crystal, symmetry, system, functional, remark, result
KGeF3, No. 11, "neutral interstitial K (K(i)), supercell size: 30 atoms", vdW-DF-C09, -, net magnetic moment of the simulation cell (spin only) 0.999 μB; maximum site-projected spin moment 0.179 μB
Sc2MnTeO8, No. 65, "neutral antisite Mn on the Sc sublattice (MnSc), supercell size: 24 atoms", AK13, -, net magnetic moment of the simulation cell (spin only) 10 μB; maximum site-projected spin moment 3.632 μB
RbLiSiF6, No. 149, "neutral interstitial F (F(i)), supercell size: 27 atoms", r2SCAN, -, net magnetic moment of the simulation cell (spin only) 1 μB; maximum site-projected spin moment 0.866 μB
ScInGaN3, No. 164, "Si dopant on a N site (SiN) (next to 3 Ga and 3 In), site fraction 1/24", PBEsol, doubtful, net magnetic moment of the simulation cell (spin only) 0.123 μB; maximum site-projected spin moment 0.026 μB
FeSi2, Cmce, "Bi substituting for Si (site 1 of 2), 1 in 16", r2SCAN, -, net magnetic moment of the simulation cell (spin only) 1 μB; maximum site-projected spin moment 0.513 μB
Y4FeZn3, No. 123, "neutral antisite Zn on the Y sublattice (ZnY) (8-fold site), supercell size: 32 atoms", PBEsol, doubtful, net magnetic moment of the simulation cell (spin only) 4.34 μB
Fe2CoCuN, No. 123, "C dopant on a N site (CN), site fraction 1/8", HSE06, -, net magnetic moment of the simulation cell (spin only) 56.69 μB; maximum site-projected spin moment 2.719 μB
CdInGaO4, No. 8, "neutral Cd monovacancy (VCd), supercell size: 28 atoms", r2SCAN, -, net magnetic moment of the simulation cell (spin only) 2 μB; maximum site-projected spin moment 0.372 μB